DFT results

* step from cyclo[C(C(CH)(CH2))CCHC(CH3)CHCH]* and O* (initial state) to cyclo[C(C(CH)(CH2))CCHC(CH2)CHCH]* and OH* (final state) on the Ru(10-15) facet: rev-vdW-DF2 C–H distance in the transition state, breaking bond 1.46 Å, H-O bond length in the transition state (forming bond) 1.30 Å, ν‡ (magnitude of the imaginary frequency, fixed slab) 1517 1/cm, Bader charge on the adsorbate in the transition state (net) -1.89 e, E_ZPE(TS) − E_ZPE(IS) -0.17 eV
* loss of one H atom from adsorbed CH2CHCHCH2 to the Ir(211) surface, leaving CH2CHCCH2* and H*: rev-vdW-DF2 C–H distance in the transition state, breaking bond 1.46 Å, ν‡ (magnitude of the imaginary frequency, fixed slab) 735 1/cm, Bader charge on the adsorbate in the transition state (net) -0.17 e, E_ZPE(TS) − E_ZPE(IS) -0.12 eV
* the reaction Mo(N(CH3)2)4* → Mo(CH3NCH2)(N(CH3)2)3* + H* on Mo(110) precovered with 9.1 NH per nm², 1.75 nm² cell: rev-vdW-DF2 (remark: the layer rearranges into a higher form than its reference, and a lower one may exist) C–H distance in the transition state, breaking bond 1.44 Å, ν‡ (magnitude of the imaginary frequency, fixed slab) 1006 1/cm, Bader charge on the adsorbate in the transition state (net) -0.83 e, E_ZPE(TS) − E_ZPE(IS) -0.14 eV
* the reaction Rh(acac)3* → Rh(CH3C(O)CHC(CH2)O)(acac)2* + H* on Rh(111) precovered with 10.2 Si per nm², 1.57 nm² cell, acac: acetylacetonate: rev-vdW-DF2 (remark: the barrier may be too high, as the path starts above the reactants' lowest state; the surface itself rearranges) C–H distance in the transition state, breaking bond 1.57 Å, ν‡ (magnitude of the imaginary frequency, fixed slab) 855 1/cm, Bader charge on the adsorbate in the transition state (net) -2.10 e, E_ZPE(TS) − E_ZPE(IS) -0.21 eV